Task: estimate the LDA result for SrPtGe3 (I4mm) (remark: doubtful: it includes the strain energy of another functional's geometry).
Answer: E_form -0.68 eV per atom

Task: estimate the r²SCAN-L result for Cu2In5P4S4Tl (No. 121) (remark: doubtful: it includes the strain energy of another functional's geometry).
Answer: E_form -0.40 eV per atom

Q: What does PBEsol give for AlCuS2 (No. 160)?
A: The E_form is -0.77 eV per atom.

Task: estimate the r²SCAN+D3(BJ) result for SSe3Sn2 (No. 8).
Answer: E_form -0.36 eV per atom

Q: What does optB88-vdW give for K2LiMoO3F3 (R3) (remark: doubtful: it includes the strain energy of another functional's geometry)?
A: The E_form is -2.75 eV per atom.

Q: What does HSE06 give for MgMo5Se8 (No. 216) (remark: doubtful: it includes the strain energy of another functional's geometry)?
A: The E_form is -0.35 eV per atom.

Q: What does PBEsol give for Be3Cd2S3Se2 (No. 44)?
A: The E_form is -0.74 eV per atom.

Task: estimate the LDA result for CaOsF6 (R-3m) (remark: doubtful: it includes the strain energy of another functional's geometry).
Answer: E_form -2.58 eV per atom